When tetragonal Au4HfMn (P4/mmm) is calculated with DFT (r2SCAN), the stiffness matrix element C11 is 171 GPa, the stiffness matrix element C12 is 145 GPa, the stiffness matrix element C13 is 119 GPa, the stiffness matrix element C33 is 240 GPa, the stiffness matrix element C44 is 55.1 GPa and the stiffness matrix element C66 is 95.9 GPa.
Experimentally, CuMoO4 (P-1) has a formation enthalpy of -225 kcal/mol, or -1.63 eV/atom (298 K). We ran DFT (r2SCAN) on monoclinic CuMoO4 (P2_1/c) and found that its formation energy from the elements is -1.6 eV atom⁻¹.